r2SCAN+U predicts that Bi3FeO6 (Cmc2_1) has a largest atomic magnetic moment of 3.71 μ_B, a magnetisation μ_0M of 0.00 T and an E(lowest non-FM order) − E(FM) of -3 meV per magnetic atom.

r2SCAN+rVV10 gives Al6Mn2Sb6Te3Zn (P31m) a largest atomic magnetic moment of 4.31 μ_B, a magnetisation μ_0M of 0.00 T and an E(lowest non-FM order) − E(FM) of -50.4 meV per magnetic atom.

r2SCAN+U predicts that HgNpO4 (Immm) has a largest atomic magnetic moment of 0.81 μ_B, a magnetisation μ_0M of 0.00 T and an E(lowest non-FM order) − E(FM) of -2.5 meV per magnetic atom.

r2SCAN+U predicts that Fe2TiO5 (Cmcm) has a largest atomic magnetic moment of 3.90 μ_B, a magnetisation μ_0M of 0.00 T and an E(lowest non-FM order) − E(FM) of -116 meV per magnetic atom.

r²SCAN gives delta-H2Ti (remark: the magnetic order is undecided) a largest atomic magnetic moment of 0.14 μ_B, a magnetisation μ_0M of 0.12 T, an absolute spin polarisation at the Fermi level of 11 % and an E(lowest non-FM order) − E(FM) of 2 meV per magnetic atom.

r2SCAN+U predicts that Co7O8 (P1) (remark: the magnetic order is undecided) has a largest atomic magnetic moment of 2.72 μ_B, a magnetisation μ_0M of 0.03 T, an absolute spin polarisation at the Fermi level of 4 % and an E(lowest non-FM order) − E(FM) of -90 meV per magnetic atom.

r2SCAN+U gives MnNiO6Pt2 (Cmmm) a largest atomic magnetic moment of 4.23 μ_B, a magnetisation μ_0M of 0.00 T and an E(lowest non-FM order) − E(FM) of -3 meV per magnetic atom.

r²SCAN predicts that La7O26Sr20 (Fm-3m) has a largest atomic magnetic moment of 0.13 μ_B, a magnetisation μ_0M of 0.00 T, an absolute spin polarisation at the Fermi level of 0.00 % and an E(lowest non-FM order) − E(FM) of -21.2 meV per magnetic atom.

r²SCAN gives Co8Fe4Ga3Ge (R-3m) a largest atomic magnetic moment of 2.99 μ_B, a magnetisation μ_0M of 1.35 T, an absolute spin polarisation at the Fermi level of 40 % and an E(lowest non-FM order) − E(FM) of 92 meV per magnetic atom.

r²SCAN predicts that CCr2Os7 (P-6m2) has a largest atomic magnetic moment of 1.01 μ_B, a magnetisation μ_0M of 0.00 T, an absolute spin polarisation at the Fermi level of 0.00 % and an E(lowest non-FM order) − E(FM) of -22 meV per magnetic atom.

r2SCAN+U gives Cu2NiO4Ti (P2/m) a largest atomic magnetic moment of 1.67 μ_B, a magnetisation μ_0M of 0.00 T and an E(lowest non-FM order) − E(FM) of -4 meV per magnetic atom.

r²SCAN gives B2BaOs2 (I4/mmm) (remark: the magnetic order is undecided) a largest atomic magnetic moment of 0.11 μ_B, a magnetisation μ_0M of 0.04 T, an absolute spin polarisation at the Fermi level of 4 % and an E(lowest non-FM order) − E(FM) of 1 meV per magnetic atom.

r2SCAN+rVV10 predicts that MoTe2Zr6 (P-62m) (remark: the magnetic order is undecided) has a largest atomic magnetic moment of 0.21 μ_B, a magnetisation μ_0M of 0.07 T, an absolute spin polarisation at the Fermi level of 45 % and an E(lowest non-FM order) − E(FM) of 4 meV per magnetic atom.

r²SCAN predicts that CoNi6Pd (Fm-3m) has a largest atomic magnetic moment of 1.99 μ_B, a magnetisation μ_0M of 0.86 T, an absolute spin polarisation at the Fermi level of 68 % and an E(lowest non-FM order) − E(FM) of 81 meV per magnetic atom.

r²SCAN gives Mg2Mo5N10RuZn2 (P6_3/mmc) (remark: the magnetic order is undecided) a largest atomic magnetic moment of 0.66 μ_B, a magnetisation μ_0M of 0.05 T, an absolute spin polarisation at the Fermi level of 37 % and an E(lowest non-FM order) − E(FM) of 0.0 meV per magnetic atom.

r²SCAN predicts that Cu3MoO6 (Pa-3) has a largest atomic magnetic moment of 0.59 μ_B, a magnetisation μ_0M of 0.00 T and an E(lowest non-FM order) − E(FM) of -31 meV per magnetic atom.

r2SCAN+U gives BaCr2VO6 (C2/m) a largest atomic magnetic moment of 2.36 μ_B, a magnetisation μ_0M of 0.00 T and an E(lowest non-FM order) − E(FM) of -28 meV per magnetic atom.

r2SCAN+U gives AgCu2O12Sr2V3 (C2/c) (remark: the magnetic order is undecided) a largest atomic magnetic moment of 0.74 μ_B, a magnetisation μ_0M of 0.05 T and an E(lowest non-FM order) − E(FM) of 0.0 meV per magnetic atom.

r2SCAN+U predicts that Al4BaNi7O18Ti2 (P-1) has a largest atomic magnetic moment of 1.68 μ_B, a magnetisation μ_0M of 0.00 T and an E(lowest non-FM order) − E(FM) of -31 meV per magnetic atom.

r2SCAN+U gives MnV2O6 (Pbcn) a largest atomic magnetic moment of 4.07 μ_B, a magnetisation μ_0M of 0.63 T and an E(lowest non-FM order) − E(FM) of 1 meV per magnetic atom.

r2SCAN+U gives CrO7TaTb2 (P4_122) (remark: 4f moments left out; the magnetic order is undecided) a largest atomic magnetic moment of 2.44 μ_B, a magnetisation μ_0M of 0.26 T and an E(lowest non-FM order) − E(FM) of -1 meV per magnetic atom.

r²SCAN predicts that Cs2MnN4W (Cm) (remark: the magnetic order is undecided) has a largest atomic magnetic moment of 2.51 μ_B, a magnetisation μ_0M of 0.00 T and an absolute spin polarisation at the Fermi level of 0.00 %.

r²SCAN gives Zr3Zn2AlN (Fd-3m) (remark: the magnetic order is undecided) a largest atomic magnetic moment of 0.05 μ_B, a magnetisation μ_0M of 0.04 T, an absolute spin polarisation at the Fermi level of 7 % and an E(lowest non-FM order) − E(FM) of 1 meV per magnetic atom.

r2SCAN+U predicts that Bi2CoCrO6 (R3) has a largest atomic magnetic moment of 2.41 μ_B, a magnetisation μ_0M of 0.30 T and an E(lowest non-FM order) − E(FM) of 25 meV per magnetic atom.

r²SCAN gives Ca2Co3N3Sr (Pmmm) a largest atomic magnetic moment of 1.46 μ_B, a magnetisation μ_0M of 0.00 T and an E(lowest non-FM order) − E(FM) of -278 meV per magnetic atom.

r²SCAN predicts that CoPtSi (F-43m) has a largest atomic magnetic moment of 0.96 μ_B, a magnetisation μ_0M of 0.00 T, an absolute spin polarisation at the Fermi level of 0.00 % and an E(lowest non-FM order) − E(FM) of -19 meV per magnetic atom.

r2SCAN+U predicts that CrNbO4 (I4_1md) has a largest atomic magnetic moment of 2.41 μ_B, a magnetisation μ_0M of 0.00 T and an E(lowest non-FM order) − E(FM) of -1 meV per magnetic atom.

r2SCAN+U gives Ni5O11Rb6 (P-1) (remark: the magnetic order is undecided) a largest atomic magnetic moment of 0.82 μ_B, a magnetisation μ_0M of 0.11 T and an E(lowest non-FM order) − E(FM) of 0.0 meV per magnetic atom.

r2SCAN+U predicts that CuNaO6Pt2 (Cmmm) (remark: the magnetic order is undecided) has a largest atomic magnetic moment of 0.58 μ_B, a magnetisation μ_0M of 0.19 T, an absolute spin polarisation at the Fermi level of 20 % and an E(lowest non-FM order) − E(FM) of 1 meV per magnetic atom.

r2SCAN+U predicts that Cr4La3O16Y (P1) (remark: the magnetic order is undecided) has a largest atomic magnetic moment of 0.76 μ_B, a magnetisation μ_0M of 0.00 T and an E(lowest non-FM order) − E(FM) of -1 meV per magnetic atom.

r2SCAN+U predicts that NiPd3O4 (Pmmm) has a largest atomic magnetic moment of 1.60 μ_B, a magnetisation μ_0M of 0.00 T, an absolute spin polarisation at the Fermi level of 0.00 % and an E(lowest non-FM order) − E(FM) of -30.4 meV per magnetic atom.

r²SCAN predicts that Co7GaNi8 (Cmmm) has a largest atomic magnetic moment of 2.01 μ_B, a magnetisation μ_0M of 1.20 T, an absolute spin polarisation at the Fermi level of 71 % and an E(lowest non-FM order) − E(FM) of 18 meV per magnetic atom.